Computed values

r2SCAN meta-GGA predicts that Sn substituting for Al at the Σ5 (310)[001] symmetric tilt grain boundary in CsCl-type IrAl (most stable site, one solute atom per 0.85 nm²) has a smallest Sn-Ir spacing around the Sn solute of 2.76 angstrom, a smallest Sn-Al spacing around the Sn solute of 3.05 angstrom, a Bader charge of the Sn solute of 0.89 e and a Voronoi volume VV of solute Sn of 16.8 Å3.